GeLi2SSe2 in Imm2 was studied in PBEsol (remark: without LO-TO splitting), where its maximum zone-center phonon frequency (no LO-TO splitting) equals 374 cm^-1.
Within optPBE-vdW, SrCaCd2 in Fm-3m (on the lattice of SrCaAg2) is found to have a lowest ω_opt(Γ) (< 0 if imaginary) of 73.25 cm^-1.
Within r²SCAN, AsB2P in I-42d is found to have an elastic stiffness constant C33 of 325.6 GPa, an elastic stiffness constant C44 of 178.0 GPa, a ν_VRH of 0.127, a Vickers hardness (empirical model) of 23.47 GPa, a longitudinal sound speed in the polycrystalline material of 9.310 km s⁻¹ and a transverse wave speed cT in a polycrystalline solid of 6.086 km s⁻¹.
Ag5Al in P4/mmm (+1.5% uniaxial deformation along [100], cell otherwise fixed) was studied in PET-OMAD-S (machine-learned potential), where its lowest ω_opt(Γ) (< 0 if imaginary) equals 54.71 cm^-1.
Cd3Zn2S5 in R3m was studied in LDA, where its cell volume per atom equals 22.0 A^3/atom.
Within LDA, ordered Sn0.25Si0.25Ge0.5 in P3m1 (remark: without LO-TO splitting) is found to have a maximum zone-center phonon frequency (no LO-TO splitting) of 390 cm^-1.
TiNi2Pb in Fm-3m was studied in optB88-vdW, where its cell volume per atom equals 15.0 A^3/atom.
Within optPBE-vdW, Cu2PdZn3 in P4/mmm is found to have a cell volume per atom of 13.8 A^3/atom.
Mo5Ta in Cmmm ((001)-plane biaxial strain: +2%, cell clamped out of plane) was studied in PBEsol, where its lowest ω_opt(Γ) (< 0 if imaginary) equals 152.5 cm^-1.
Within PBEsol, Ir2RhTa3Zr6 in Cmmm ((100) biaxial strain, ε = +2.25%) is found to have a maximum first-shell bond length around tantalum of 3.487 angstrom and an εzz (z normal to the (100) plane) of -2.195 %.
Within HSE06, Sc2Te2Se in Cc (+3% shear strain between [010] and [001]) is found to have a calculated band gap of 1.19 eV.
Si5Sn in P3m1 ((0001)-plane biaxial strain: +3%, cell clamped out of plane) was studied in mBEEF, where its strain energy equals 24.98 meV per atom and its mean biaxial stress (tension positive) equals 5.635 GPa.
Ru3Ta5 in P4/mmm was studied in MACE-MPA-0 (machine-learned potential), where its cell volume per atom equals 16.4 A^3/atom.
Within EAM (force field), ordered W0.75Mo0.25 in Pmm2 is found to have a cell volume per atom of 16.6 A^3/atom.
AsF2O6PTi in P3m1 was studied in SevenNet-l3i5+D3(BJ) (machine-learned potential), where its ω_max(Γ) of the simulation cell equals 1070 cm^-1.
anatase TiO2 in I41/amd was studied in LDA, where its mean electronic dielectric constant ε∞ equals 6.735, its mean long-wavelength refractive index equals 2.595 and its birefringence (ne − no) equals -0.109. In the lab, it shows an electronic permittivity of 6.25 (anatase, at 600 nm), a refractive index of 2.554 (anatase, at 589 nm) and a size of the birefringence of 0.073 (anatase, at 589 nm).
AgBaZn2 in Fm-3m was studied in HSE06 (remark: doubtful: it includes the strain energy of another functional's geometry), where its E_form equals 0.00 eV atom⁻¹.
CaMg2ZnBi2N6 in P1 was studied in WC, where its effective mass of electrons equals 0.10 mₑ.
CdPbTe2 in R-3m was studied in r²SCAN, where its VRH shear modulus G equals 19.78 GPa, its Hill-averaged Young's modulus equals 52.13 GPa, its elastic stiffness constant C11 equals 73.39 GPa, its elastic stiffness constant C12 equals 34.74 GPa, its elastic stiffness constant C13 equals 35.97 GPa and its elastic stiffness constant C33 equals 69.54 GPa.
AlBiBrS4Sb in Cm ((001)-plane biaxial strain: -2.4%, cell clamped out of plane) was studied in rVV10 (remark: without LO-TO splitting), where its maximum zone-center phonon frequency (no LO-TO splitting) equals 328 cm^-1.
Within revTPSS, cubic antiperovskite IK3O is found to have an E_form of -1.30 eV atom⁻¹.
KTlLi4Nb2S8 in Pm was studied in vdW-DF-C09 (remark: doubtful: it includes the strain energy of another functional's geometry), where its E_form equals -1.25 eV atom⁻¹.
Ga2SSeTe in Cc was studied in HSE06 (remark: without LO-TO splitting), where its maximum zone-center phonon frequency (no LO-TO splitting) equals 355 cm^-1.
Al2Co3Cu in P4mm was studied in r²SCAN (remark: doubtful), where its lowest ω_opt(Γ) (< 0 if imaginary) equals 140.3 cm^-1.